RuOF on Ru(0001) with 3.9 preadsorbed O atoms per nm², surface cell area 1.02 nm² by rev-vdW-DF2 => Bader charge on the adsorbate (net) -0.70 e, work-function difference between the surface with and without the adsorbate 0.45 eV, top harmonic vibrational frequency of the adsorbed species 612 cm⁻¹
CCCCHCH(O)CH ring adsorbed on Mo(110) by rev-vdW-DF2 (remark: some starts fell apart, so it may be short-lived) => Bader charge on the adsorbate (net) -2.54 e, Δφ on adsorption at 1.12 nm² per adsorbate -0.36 eV, top harmonic vibrational frequency of the adsorbed species 2974 cm⁻¹
RuCp2 adsorbed on fluorinated wurtzite ZnO(10-10), with 11.9 F per nm², 0.75 intact molecules per nm² by r2SCAN+rVV10 (remark: the surface is metastable, as it has a lower form; a bond of the surface opens) => Bader charge on the adsorbate (net, positive for electron loss) 0.40 e, ΔE_vac on adsorption -2.17 eV
HBr adsorbed on bare α-quartz SiO2(0001), closed by siloxane bridges, coverage 0.70 per nm², intact by r2SCAN+rVV10 => Bader charge on the adsorbate (net, positive for electron loss) 0.00 e, ΔE_vac on adsorption 0.24 eV
SiCl2 adsorbed on bare Rh(111), coverage 1.01 per nm², intact by r2SCAN+rVV10 (remark: at best metastable, as a reacted form is lower in r2SCAN+rVV10) => Bader charge on the adsorbate (net, positive for electron loss) 0.61 e, ΔΦ_ads 0.08 eV